Calculated properties

Crystal	Symmetry	Case	Theory	Result	observed
B₂C₂Lu	P4/mbm	cell parameters taken from YB₂C₂	optB88-vdW	calculated band gap 0.00 eV	unstrained B2C2Lu (phase not stated): band gap 0 eV (a metal, no gap)
OS₃Sc₂Sr	Cmc2₁	-	DFT-r2SCAN	volume 19.6 Å³/atom	-
V₂C (vanadium hemicarbide)	P3̄m1	-	TPSS	density of states within about 0.2 eV of the Fermi level 0.476 states/eV per atom	-
Mo-Ni compound MoNi₇	P6̄m2	+0.5% (0001) biaxial strain	HSE12s	calculated band gap 0.00 eV	-
Ca-Mg-Cd-Al compound CaMgCd₂Al₂	P3̄m1	-	SevenNet-0 (machine-learned potential)	lowest optical phonon at the zone centre (negative if imaginary) 61.23 cm⁻¹	-
Co-Pt compound Co₂Pt	Cmcm	under uniaxial strain of -3.6% in the [100] direction, other dimensions fixed	r2SCAN+rVV10	net moment 1.38 μB/atom	-
TiAg	Pm-3m	-	PBEsol+SOC	density of states within about 0.2 eV of the Fermi level 0.985 states/eV per atom; largest spin moment on one atom 0.673 μB; largest orbital moment on one atom, in size 0.003 μB; energy relative to the P4/mmm structure 71.90 meV/atom	-
C₂₈H₁₆N₂	C2/c	external pressure of 3 GPa	HSE06+D3	calculated smallest direct gap 2.131 eV	-